Computed values

tetragonal Co3Zn (space group #123)
functional: PBEsol+DMFT
largest lasting magnetic moment of any d shell in the paramagnetic regime: 0.749 μB
max. d-shell μ_inst: 1.601 μB

tetragonal Cd2OTe (space group #122), neutral V_Cd center, 32-atom supercell, elemental reference states
functional: HSE
remark: doubtful: it includes the strain energy of another functional's geometry
formation enthalpy: 2.04 eV

Cs3K2AuAs2, thin (11-20)-oriented layer, ~9 Å thick, indexed on the ordered crystal's axes, outermost Au replaced by Ag
functional: GGA-PBEsol
electron affinity (EA): 2.23 eV

(11-20)-oriented rhombohedral Sc5C surface (space group #166), t_film = 4.9 Å
functional: r²SCAN
average DOS within approximately ±0.2 eV of the Fermi level: 1.544 states/eV per atom

(100)-oriented monoclinic Ir2Co surface (space group #12), t_film = 14.0 Å
functional: PBEsol+DMFT
largest lasting magnetic moment of any d shell in the paramagnetic regime: 0.789 μB
max. d-shell μ_inst: 1.649 μB
quasiparticle mass enhancement: 1.607

monoclinic ordered In0.375Ga0.625P0.5As0.5 (space group #8)
functional: HSE
directional harmonic mean hole mass ⟨1/mh*⟩⁻¹: 0.212 m0
E_mix (ref. In2PAs and Ga2PAs, both Pmc21): 27.28 meV atom⁻¹

La2ScRh4P3 (space group P-4m2), neutral La vacancy, 30-atom cell
functional: HSE
average DOS within approximately ±0.4 eV of the Fermi level: 0.342 states/eV per atom

MgCuAs (space group P3m1), (11-20) surface, 8.2 Å film
functional: r²SCAN
electron affinity (EA): 3.78 eV

In4SnTe5 (space group I4/mmm), (001) surface, 15.5 Å film
functional: r²SCAN
surface energy per unit area: 0.22 J m-2

tetragonal Sr2Cu3ZnSn4 (space group #115), neutral V_Sn center (site 1 of 3), supercell of 30 atoms
functional: r²SCAN
mean outward displacement of first-shell atoms from the defect site: 0.056 angstrom
largest displacement of a host atom: 0.116 angstrom

CsLiPbSe2 (space group C2/m), (100) surface, 7.6 Å film
functional: HSE
calculated bandgap energy: 2.37 eV

orthorhombic CaCoOS (space group #36), neutral H_i center, supercell of 32 atoms
functional: HSE
calculated largest energy gap near the Fermi level: 1.883 eV
calculated electronic gap between occupied and empty levels: 1.883 eV
net μ_spin per cell: 1 μB
largest single-site spin moment (m_max): 2.457 μB

(100)-oriented orthorhombic Co4Ni3 surface (space group #71), t_film = 6.1 Å
functional: vdW-DF-cx
magnetic moment: 1.30 μ_B/atom

monoclinic PdAu3Al4 (space group #9)
functional: r²SCAN
remark: doubtful: the cell and its end members may not have kept one structure
E_mix (ref. AuAl and PdAl, both Pnma): -31.34 meV atom⁻¹

hexagonal ScNi2Si (space group #194), neutral Ni_Si center, 32-atom supercell, elemental reference states
functional: GGA-PBEsol
formation enthalpy: 2.34 eV

PuCoAl (space group P-62m), Sc substituting for Pu, 1 in 9
functional: GGA-PBEsol
remark: doubtful
average DOS within approximately ±0.4 eV of the Fermi level: 1.940 states/eV per atom
spin polarization ratio near the Fermi energy: 62.47 %
net μ_spin per cell: 35.21 μB
largest single-site spin moment (m_max): 4.455 μB

monoclinic InCu3Au4Sn4 (space group #12)
functional: HISS
calculated bandgap energy: 0.00 eV

(11-20)-oriented hexagonal BaCdOPo surface (space group #186), t_film = 11.1 Å
functional: HISS
electron affinity (EA): 2.62 eV

(11-20)-oriented hexagonal MgV4AlC2 surface (space group #187), t_film = 5.8 Å
functional: HSE
work function: 3.51 eV

cubic iron monoaluminide (space group #221), Mo_Fe center, substituted fraction x = 1/16
functional: PBEsol+DMFT
largest lasting magnetic moment of any d shell in the paramagnetic regime: 0.732 μB
max. d-shell μ_inst: 1.818 μB

(110)-oriented cubic Na2LiRhH6 surface (space group #225), t_film = 10.2 Å
functional: HSE
ionization potential: 6.27 eV

In3Ga4P3As4 (space group R3m), Ge substituting for In (next to 4 As), 1 in 9
functional: r²SCAN
unit-cell parameter a: 4.073 angstrom
c lattice constant: 70.03 angstrom
average nearest-neighbor distance at the 4-coordinate dopant site: 2.460 angstrom
relative change in volume per atom: -0.343 %

Zr6FeSn2 (space group P-62m)
functional: GGA-PBEsol
average DOS within approximately ±0.4 eV of the Fermi level: 1.035 states/eV per atom

tetragonal ordered CdSe0.5Te0.5 (space group #129)
functional: sX-LDA
calculated bandgap energy: 0.00 eV